First-principles data

ZnCl2 on the hydroxylated (0001) face of alpha-phase Al2O3 bearing 15.3 bridging OH nm⁻², molecular adsorption, coverage 0.73 nm⁻² by RPBE-D3//r2SCAN+rVV10 (remark: not checked against measurements) → binding energy to the surface (negative if bound) -1.69 eV